Simulation summary

| crystal | system | functional | remark | reaction energy (from the separated reactants to the adsorbed products) [eV] | reaction energy (from the separated reactants to the separated products) [eV] |
|---|---|---|---|---|---|
| OH-covered m-HfO2(-111) (terminal hydroxyls: 2.3 nm⁻², bridging hydroxyls: 2.3 nm⁻²) | reaction [C6H6N]* + HfCl4 → Cl* + [C6H6N]HfCl3 at a full inhibitor layer of aniline (bound by aniline + OH* → C6H6N* + H2O; 4.6 per nm²), 1.31 nm² cell | ωB97M-V//r²SCAN+rVV10 | not checked against measurements | -0.38 | 0.47 |